[r²SCAN+rVV10] Pd4 on θ-TaN(0001) terminated by a full NH layer in place of the next N, lowest-energy structure found, unreacted with the surface (remark: this method missed its lab check; the program warned about an electronic state; the slab's magnetism may be an artefact; an idealized termination): E_b/n relative to isolated adatoms (positive = attractive) = 1.01 eV, reaction energy for cluster(N) → cluster(N−1) + isolated adatom, all adsorbed = 1.96 eV, energy released per atom on forming the adsorbed cluster from free gas-phase atoms (positive if exothermic) = 2.37 eV
[DFT-PBEsol] Al_6/C54-TiSi2(001) (bare), lowest-energy structure found, unreacted with the surface (remark: the same calculation in r2SCAN+rVV10 missed its lab check; a larger cell may hold a lower, longer shape; rests on an intact structure that is metastable against reacting with the surface; the thin slab distorts; the surface is metastable, as it has a lower form): E_b/n relative to isolated adatoms (positive = attractive) = 0.47 eV, reaction energy for cluster(N) → cluster(N−1) + isolated adatom, all adsorbed = 0.57 eV
[RPBE] 2-atom bismuth cluster on the bare (001) face of β-Mo2N, lowest-energy structure found, unreacted with the surface (remark: the same calculation in r2SCAN+rVV10 missed its lab check; a much lower form may have been missed): E_b/n relative to isolated adatoms (positive = attractive) = -0.61 eV, reaction energy for cluster(N) → cluster(N−1) + isolated adatom, all adsorbed = -1.23 eV, energy released per atom on forming the adsorbed cluster from free gas-phase atoms (positive if exothermic) = 2.78 eV
[DFT-PBEsol] cluster of 4 Mn atoms on the bare RuAl(110) surface, lowest-energy structure found, unreacted with the surface (remark: the same calculation in r2SCAN+rVV10 missed its lab check; a larger cell may hold a lower, longer shape): E_b/n relative to isolated adatoms (positive = attractive) = 0.12 eV, reaction energy for cluster(N) → cluster(N−1) + isolated adatom, all adsorbed = 0.23 eV, energy released per atom on forming the adsorbed cluster from free gas-phase atoms (positive if exothermic) = 4.01 eV, dissociation energy into adsorbed 2-atom and 2-atom clusters = 0.24 eV
[r²SCAN+rVV10] Pt_3 on bare Ge(100)-p(2×2) featuring buckled surface dimers, no passivation, lowest energy found, reactions with the surface allowed (remark: this method missed its lab check; an atom lies within the surface; it reacts with the surface, and a lower structure may well be missing): E_b/n relative to isolated adatoms (positive = attractive) = 0.07 eV
[r²SCAN+rVV10] 4-atom tungsten nucleus on the graphene surface, lowest-energy structure found, unreacted with the surface (remark: this method missed its lab check): E_b/n relative to isolated adatoms (positive = attractive) = 3.42 eV, reaction energy for cluster(N) → cluster(N−1) + isolated adatom, all adsorbed = 5.38 eV, per-atom energy with the bulk metal as zero = 4.35 eV, energy released per atom on forming the adsorbed cluster from free gas-phase atoms (positive if exothermic) = 4.00 eV, dissociation energy into adsorbed 2-atom and 2-atom clusters = 6.13 eV
[r²SCAN+rVV10] Re5 cluster adsorbed on monolayer MoSe2, lowest-energy structure found, unreacted with the surface (remark: this method missed its lab check; rests on an intact structure that is metastable against reacting with the surface): E_b/n relative to isolated adatoms (positive = attractive) = 2.97 eV, reaction energy for cluster(N) → cluster(N−1) + isolated adatom, all adsorbed = 4.19 eV, dissociation energy into adsorbed 3-atom and 2-atom clusters = 5.17 eV
[r²SCAN+rVV10] cluster of 3 Mn atoms on the bare InP(110) surface, lowest-energy structure found, unreacted with the surface (remark: this method missed its lab check; an atom lies within the surface; the intact adatom is only metastable; rests on an intact structure that is metastable against reacting with the surface): E_b/n relative to isolated adatoms (positive = attractive) = 0.29 eV